DFT results

cubic perovskite CsCdF₃ (Pm3̄m), +1% biaxial strain in the (111) plane; PBEsol; electron effective mass m* 0.40 m_0
LaB₁₂Pb (P4/mmm); PBEsol; cell volume per atom 10.3 Å³/atom
SnPb3Se2Te2 (Pm); rev-vdW-DF2; calculated minimum vertical band gap 0.267 eV
SnO₂ (tin oxide) (I4̄2d); PBEsol; E_f -1.34 eV/atom [observed: SnO2 (tetragonal, P42/mnm): formation enthalpy = -580.7 kJ/mol (298 K)]
GaAlN2 (P3m1), -1% biaxial strain in the (0001) plane; WC; calculated minimum vertical band gap 2.555 eV
ZrWSi2 (P-6m2); PBE (remark: without LO-TO splitting); highest Γ-point phonon frequency 450 cm-1
AlB5N6 (Amm2), at 1 GPa; PBE0@PBE; calculated band gap Eg 5.40 eV
TaWC₂ (tantalum tungsten carbide) (Pmm2), +2% biaxial strain in the (001) plane, other dimensions held; RPBE; electronic DOS in a window of about ±0.2 eV centered on the Fermi energy 0.648 states/eV per atom; average band velocity magnitude at EF 3.535 10⁵ m/s
GeS, sheet, +0.8% uniaxial strain in its plane, at right angles to a shortest lattice vector; HSE06@PBE; ionization potential (IP) 4.87 eV
NaAgS (sodium silver sulfide) (I4/mmm); PBE; harmonic average of the effective mass of holes over crystal directions 1.159 m_0; isotropic shear modulus μ (Hill approximation) 5.12 GPa; VRH Young's modulus 14.25 GPa; elastic tensor component C11 29.81 GPa; elastic tensor component C12 26.03 GPa
tausonite (SrTiO₃), -1.5% uniaxial strain along [111]; PBE; harmonic average of the effective mass of holes over crystal directions 1.186 m_0; strain-induced change in total energy 2.485 meV atom⁻¹; uniaxial stress (+ tensile, − compressive) -4.163 GPa
TiSTe, atomically thin sheet; rSCAN; electronic DOS in a window of about ±0.2 eV centered on the Fermi energy 0.260 states/eV per atom